Computed values

1. 4H-SiC, H_i, ground-state structure at each charge state q: HSE (remark: not checked against measurements) Ω_rel for q = -1 with E_F at the valence-band maximum 2.6 Å^3, relaxation volume in charge state -1 with the Fermi level at the conduction band minimum 2.3 Å^3, strain derivative of the defect formation energy, dE_f/dε, for biaxial tension in the (001) plane, q = -1, E_F at the VBM -30 meV/%, first derivative of the defect formation energy with respect to tensile strain, [100] uniaxial stress, q = -1, Fermi level pinned at the top of the valence band -12 meV/%
2. Ga1 Sb1, As_i: DD-RSH-CAM (remark: an unsure finite-size correction; a lower state may be missing; a charge may not be stable; this method missed its lab check on levels) ZPL position for electron capture by a center of charge 0 0.52 eV, reorganization energy for electron capture by the q = 0 defect 0.15 eV, average vibrational quantum for electron capture by a centre of charge 0 20 meV, lower limit on the Huang–Rhys factor for electron capture by a center of charge 0 7.5, classical NMP barrier (e⁻ capture, initial charge state 0) 0.22 eV, emission maximum assuming radiative electron capture by a center of charge 0 0.37 eV
3. a-SiO2 with an OH site density of 4.1 sites/nm², reaction [C2H3O2]* + Ru(C6H6)(chd) → [C2H3O2]Ru(C6H6)* + chd (Ru(C6H6)(chd) = (benzene)(1,3-cyclohexadiene)ruthenium) at a full inhibitor layer of acetic acid (bound by AcOH + OH* → C2H3O2* + H2O; 3.4 per nm²), less one molecule per cell,, lateral cell area: 1.45 nm²: rev-vdW-DF2//r²SCAN+rVV10 (remark: not checked against measurements; one patch of a glass that a learned potential made; other bonds change too; the slab has a lower form) reaction energy from the separated reactants to the separated products 0.37 eV
4. gas-phase bond fission of PbI4 yielding PbI3 + I: CCSD(T)//ωB97X-D3(BJ) (remark: not checked against measurements) ΔE_diss(0 K) 1.54 eV
5. clean Ru(0001) surface, reaction SiMe2(nOct)(NMe2) → C12H28NSi* + H* (by C-H scission; SiMe2(nOct)(NMe2) = (dimethylamino)dimethyl(octyl)silane), lateral cell area: 1.57 nm²: r²SCAN+rVV10 (remark: this method missed its lab check on barriers; crowded by its periodic images) E_a from the adsorbed state 0.30 eV, transition-state energy referenced to the reactants at infinite separation -2.12 eV
6. one He atom on free-standing graphene with a divacancy whose 4 rim atoms are replaced by N: transition-state theory on rev-vdW-DF2 on r²SCAN+rVV10 geometries (remark: not checked against measurements; rough, by a factor of ten or more; no tunnelling) log10 of the permeation rate per pore in s⁻¹ from the gas at 1 bar and 25 °C -22.4, log10 of the permeation rate per pore in s⁻¹ from the gas at 1 bar and 400 °C -6.2
7. monoclinic ZrO2 (P21/c), vacancy of O next to interstitial H, charge -2, spin 1/2, on the O site with 4 Zr at a mean 2.21 Å, about C1 symmetry, nucleus: Zr with 6 O at 2.08 to 2.27 Å, 3.44 Å from the atom with the most spin: r²SCAN on HSE06 geometries (remark: hardly checked against measurements for such a metal; much of the isotropic part may be the PAW potential's error; the isotropic part is numerically unsure by about 3 MHz; the orbital term is left out, and may be large; the isotropic part lacks core polarization; in a test radical the isotropic part was over 25% off the all-electron value) ⁹¹Zr isotropic hyperfine coupling constant -25.7 MHz
8. Si(100)-2×1 covered by OH and H (one each per dimer), same-side OH arrangement along the dimer row, reaction O-H* + O-MoO2Cl* → (O)2MoO2* + HCl (later ligand exchange; following O-H* + MoO2Cl2 → O-MoO2Cl* + HCl; the grafted Mo is bonded to one O of the surface), 1.18 nm² slab cell: RPBE//r²SCAN+rVV10 (remark: r2SCAN+rVV10 missed its lab check on barriers) forward reaction barrier, E_a,fwd 1.16 eV, E_b,rev referenced to the adsorbed products 0.58 eV
9. TiN (100), bare, bis(ethylcyclopentadienyl)ruthenium adsorbed on a full inhibitor layer of butylamine (bound by BuNH2 → C4H10N* + ½ H2; 5.6 per nm²), less one molecule per cell,, 1.78 nm² slab cell, gas phase at 10 Pa: transition-state theory on r²SCAN+rVV10 (remark: not checked against measurements; with estimated vibrations) log10 of the equilibrium fractional coverage of the molecular (non-dissociated) precursor state at 250 °C, ignoring its reactions -6.5
10. trimethyl(pyrrolidino)silane adsorbed on bare RuO2(110), coverage 0.85 per nm², reacted: its Si on 1 O, rearranged, and in the adsorbate 1 Si-C bond opened and 1 C-N bond formed: rev-vdW-DF2 (remark: the same calculation in r2SCAN+rVV10 missed its lab check; other products may be lower) E_ads for reactive adsorption from the gas phase (negative if exothermic) -2.60 eV
11. Pca2₁ HfO2 with 6.25% Si on the cation sites, Hf30Si2O64 SQS (one configuration), (111) film strained biaxially by +1%, collective polarization reversal, anions crossing the cation planes, Pbcm-mediated: GGA-PBEsol (remark: not checked against measurements) polarization switching barrier 206.8 meV per formula unit, E_reversed − E_initial (dopants fixed in place) 4.4 meV per formula unit, spontaneous polarisation along c, taken as half the switched charge 82.6 μC/cm²
12. α-Al2O3 (#167), Ge_Al, charge 0, spin 1/2, about C3 symmetry, nucleus: Ge with 6 O at 1.97 to 2.12 Å, part of the defect and with the most spin: DD-PBE0 on HSE06 geometries (remark: this charge is never the stable one; the isotropic part lacks core polarization) a_iso(⁷³Ge) -1680 MHz, uniaxial part (A∥ − A_iso)/2 of the Ge-73 hyperfine tensor -0.59 MHz
13. MgO (Fm-3m), F on O's site next to interstitial H, charge 0, atom: F with 3 Mg at 1.89 Å, part of the defect: r²SCAN ΔSCF (remark: such values missed their lab check, which had only other elements) F 1s core-level shift with respect to F_O in the +1 charge state -2.02 eV, initial-state contribution to the F 1s core-level shift relative to substitutional F on the O site in charge state +1 -2.36 eV, core-hole screening contribution to the F 1s binding-energy shift with respect to substitutional F_O with charge +1 0.34 eV
14. the gas-phase dissociative electron attachment e⁻ + ZrHF3 → ZrHF2 + F⁻: B2GP-PLYP-D3(BJ)//ωB97X-D3(BJ) (remark: not checked against measurements) 0 K thermochemical limit for the reaction 3.48 eV
15. Sc-doped GaN in the planar-constrained layered hexagonal phase (25% overall cation substitution, dopants only in every other (0001) plane), σ = 0, Ga36Sc12N48 supercell: r²SCAN+rVV10 volume per cation 23.05 Å^3, lattice parameter ratio c/a 1.325
16. Ga1 N1, W_i, spin-polarized, total moment 0 μB at charge state +6 and 1 μB at charge state +5, not the lowest-energy structure but a metastable one at charge state +5: HISS (remark: the same atoms are lower as another defect; an unsure charge correction; such values missed their lab check) vertical emission energy for radiative electron capture at charge state +6 2.70 eV, vertical photoionization energy for hole emission from charge state +6 1.36 eV